DFT results

We ran HSE06 hybrid DFT on the In–Y complex (In_Hf–Y_Hf) in monoclinic HfO2 [P21/c] and found that its pair binding energy for (In_Hf–Y_Hf)′′ from In_Hf′ + Y_Hf′ (positive means attraction) is -0.16 eV.